Calculated properties

When NH₃ on the unhydroxylated, clean rutile TiO₂(110) slab (non-dissociative adsorption, θ = 0.87 nm⁻²) is calculated with r2SCAN+rVV10 (remark: depends on the slab's thickness), the adsorption energy, defined as E(adsorbate/surface) − E(surface) − E(free adsorbate) is -1.42 eV.

We ran rev-vdW-DF2 on CH₂C(ads) → CHC(ads) + H(ads) on the Rh(111) surface (remark: this method missed its lab check) and found that its ETS − EIS, with the adsorbed reactant as initial state is 1.20 eV.

We ran HISS on As on N's site in β-Si3N4 [P63/m] (on the N site with 3 Si neighbours at a mean 1.73 Å, net spin 1 μB at charge +1 and 0 μB at charge 0, in a metastable form at charge 0) (remark: one charge is never the lowest (negative U)) and found that its ΔQ (+1/0) is 1.03 amu^½ Å and its maximum displacement of any atom between the q = +1 and q = 0 geometries is 0.14 angstrom.

When W at the coincidence interface of Ru(0001) with N-terminated TiN(111) (one solute atom per 1.01 nm², matched at 16:13 surface cells, rotated by 13.9°, TiN strained by 0.3% and 0.3%) is calculated with r2SCAN (remark: this method missed its lab check; an idealized interface, with no sites tried inside the TiN), the Rice-Wang change in work of separation per solute atom, solute on the TiN fracture surface (negative if embrittling) is 0.65 eV and the change in work of separation per unit area, solute on the TiN fracture surface is 0.10 J/m².

When an interstitial B atom in ordered In₀.₇₅Al₀.₂₅As [P4̄3m] (chemically ordered alloy, elemental reservoirs (Δμi = 0 for all species)) is calculated with rev-vdW-DF2 with HSE06 band edges (remark: a lower state may be missing; not checked against measurements), the defect formation energy at mid-gap is 3.22 eV and the preferred defect charge q with the electron chemical potential at mid-gap is 1 e.

When Pt_2 cluster on the clean MgO(100) surface (most favorable adsorption geometry found, cluster unreacted with the surface) is calculated with rev-vdW-DF2 (remark: the same calculation in r2SCAN+rVV10 missed its lab check; the program warned about an electronic state), the per-atom atomization energy of the supported cluster, to free atoms and the bare surface is 3.07 eV.

When gaseous CrCl4 (name: chromium tetrachloride) is calculated with B2GP-PLYP-D3(BJ)//ωB97X-D3(BJ) (remark: not checked against measurements; spin-contaminated), the vertical ionization energy is 10.36 eV, the adiabatic ionisation potential (AIP) is 9.62 eV and the first VDE of the corresponding monoanion is 4.40 eV.

We ran HSE06-D3//r2SCAN+rVV10 on hexafluorobutadiene adsorbed on hydroxylated monoclinic HfO2(-111), with 2.3 terminal OH, 2.3 bridging OH and 2.3 H2O per nm² (non-dissociative adsorption, θ = 0.76 nm⁻²) (remark: not checked against measurements; at best metastable, as a reacted form is lower in r2SCAN+rVV10) and found that its adsorption energy, defined as E(adsorbate/surface) − E(surface) − E(free adsorbate) is -0.60 eV.

When the reaction aniline → NHPh* + H* (by N-H scission, on the surface's metal atoms) on bare tetragonal W2N(001), of the β-Mo2N type (in-plane cell area 1.46 nm²) is calculated with RPBE//r2SCAN+rVV10 (remark: not checked against measurements; its electronic state is in doubt; the slab has a lower form), the reaction energy before product desorption, relative to the separated reactants is -1.39 eV.

When an O atom (bonded to 3 In; 3.88 Å from the defect) at an O vacancy (charge 0; the missing O was bonded to 4 In; nearest metals In at 1.8 Å, In at 2.2 Å, In at 2.3 Å, In at 2.4 Å and Ga at 3.6 Å) in amorphous InGaO_x (In/Ga = 3/1) is calculated with HSE06 on r2SCAN geometries (remark: such values missed their lab check; a learned potential made the glass; the sign means little, as η is near 1), the ¹⁷O quadrupolar coupling constant C_Q is -3.91 MHz.

We ran LAK on r2SCAN geometries on an H atom (neighbours Zn at 1.74 Å (which has 4 O), In at 1.87 Å (5 O), In at 2.37 Å (5 O); nearest O at 2.60 and 2.63 Å) at an O vacancy holding one H (charge 0; as H on metal; the missing O was bonded to 2 In, 1 Ga and 1 Zn; nearest metals Zn at 1.9 Å, Ga at 2.0 Å, In at 2.1 Å, In at 2.2 Å and Ga at 3.7 Å) in amorphous In-Ga-Zn oxide (In:Ga:Zn = 3:1:2) (remark: not checked against measurements; a learned potential made the glass; it may ionize in a larger cell; this form is never the stable one in HSE06) and found that its A_iso(¹H) is 56.1 MHz, its ¹H HFCC (smallest-magnitude principal component) is 49.7 MHz, its intermediate-magnitude principal value of the ¹H hyperfine tensor is 51.5 MHz and its ¹H hyperfine interaction along the principal axis of strongest coupling is 67.0 MHz.

When B replacing O in YAG (Y₃Al₅O₁₂) is calculated with r2SCAN (remark: the spin is unsure), the unpaired-spin count for q = +5 is 0.0, the unpaired-spin count for q = +3 is 0.0, the unpaired-spin count for q = +2 is 1, the unpaired-spin count for q = +1 is 0.0, the unpaired-spin count for q = 0 is 1 and the unpaired-spin count for q = -1 is 2.

We ran r2SCAN+rVV10 on the reaction RuO4 → RuO3* + O* (dissociative adsorption) on clean (111) surface of Cu (in-plane supercell area 0.88 nm²) (remark: a structure isn't fully relaxed; the saddle covers only a later part of the step) and found that its d(Ru–O) at the TS (bond cleaved) is 2.49 angstrom and its lower bound on the imaginary frequency of the transition state is 101 cm^-1.

When HfI4 adsorbed on a full inhibitor layer of 3-hexyne (bound by hexyne → C6H9* + ½ H2; 3.4 per nm²) on bare tungsten(110) (lateral cell area 1.48 nm², under 10 Pa of gas) is calculated with transition-state theory on rev-vdW-DF2//r2SCAN+rVV10 (remark: not checked against measurements; with estimated vibrations), the lg θeq for molecular adsorption at 250 °C, with no reactions considered is -9.9.

When atomic Ru adsorbed on Ru(0001) precovered with 9.8 NH per nm² (1.02 nm² cell) is calculated with rev-vdW-DF2, the adsorbate net charge from Bader charge analysis is 0.41 e, the adsorbate-induced work function change is 0.25 eV and the maximum harmonic vibrational wavenumber of the adsorbate is 256 cm^-1.

When an O vacancy with added 2 H near the interface of SiO2 on the polar faces of 4H-SiC (0.9 Å into the amorphous SiO₂ from interface 1, the Si face (0001) of 4H-SiC against SiO₂) is calculated with r2SCAN (remark: one site in one model; not checked against measurements), the binding energy (positive if bound) relative to 2 separate atoms of interstitial H 4.1 Å into the amorphous SiO2 (Fermi level at mid-gap of 4H-SiC) is 2.62 eV and the binding energy (positive if bound) relative to 2 separate atoms of interstitial H 4.1 Å into the amorphous SiO2 (Fermi level at the CBM of 4H-SiC) is 2.37 eV.